Calculated properties

PBEsol (partly with r2SCAN force constants) + T-matrix and Boltzmann transport run on ZnInGaO4 in R3m, B on In's site, ordered model, neutral, B relaxed off the site, like an interstitial beside a vacancy, 1e20 defects/cm³, averaged over directions (remark: the same calculation in r2SCAN missed its lab check; the real, disordered material conducts heat much less well) finished: κph at room temperature for a 20 nm phonon-boundary scattering length = 4.26 W/mK, κph at room temperature for a 100 nm phonon-boundary scattering length = 6.71 W/mK, κph at room temperature for a 1000 nm phonon-boundary scattering length = 10.9 W/mK
PBEsol (partly with r2SCAN force constants) + T-matrix and Boltzmann transport run on sapphire (Al2O3), Mo substituting for Al, charge state +3, free-carrier scattering neglected, directionally averaged (remark: the same calculation in r2SCAN missed its lab check on dopants that give free carriers; the defect's scattering is probably a little low; may not be converged in the phonon mesh) finished: lattice thermal conductivity at room temperature for a defect concentration of 1 × 10¹⁷ cm⁻³ = 36.4 W/mK, phonon heat conductivity for 1 × 10¹⁸ defects per cubic centimetre at room temperature = 36.2 W/mK, lattice thermal conductivity at room temperature for a defect concentration of 1 × 10¹⁹ cm⁻³ = 34.1 W/mK, lattice thermal conductivity at room temperature for a defect concentration of 1 × 10²⁰ cm⁻³ = 24.4 W/mK, lattice thermal conductivity at room temperature for a defect concentration of 1 × 10²¹ cm⁻³ = 11.3 W/mK
PBEsol (partly with r2SCAN force constants) + T-matrix and Boltzmann transport run on rutile SnO2 in P4_2/mnm, no. 136, Mo substituting for Sn, charge state +2, free-carrier scattering neglected, directionally averaged (remark: the same calculation in r2SCAN missed its lab check on dopants that give free carriers; the defect's scattering is probably a little low; the change in the bonds probably reaches beyond the atoms calculated) finished: lattice thermal conductivity at room temperature for a defect concentration of 1 × 10¹⁷ cm⁻³ = 38.3 W/mK, phonon heat conductivity for 1 × 10¹⁸ defects per cubic centimetre at room temperature = 38.2 W/mK, lattice thermal conductivity at room temperature for a defect concentration of 1 × 10¹⁹ cm⁻³ = 36.5 W/mK, lattice thermal conductivity at room temperature for a defect concentration of 1 × 10²⁰ cm⁻³ = 27.4 W/mK, lattice thermal conductivity at room temperature for a defect concentration of 1 × 10²¹ cm⁻³ = 12.6 W/mK
r2SCAN + T-matrix and Boltzmann transport run on zincblende SiC, In substituting for Si, q = -1, without phonon-carrier scattering (remark: this method missed its lab check on dopants that give free carriers; the defect's scattering is probably a little low; may not be converged in the phonon mesh) finished: lattice thermal conductivity at room temperature for a defect concentration of 1 × 10¹⁷ cm⁻³ = 500 W/mK, phonon heat conductivity for 1 × 10¹⁸ defects per cubic centimetre at room temperature = 471 W/mK, lattice thermal conductivity at room temperature for a defect concentration of 1 × 10¹⁹ cm⁻³ = 380 W/mK, lattice thermal conductivity at room temperature for a defect concentration of 1 × 10²⁰ cm⁻³ = 211 W/mK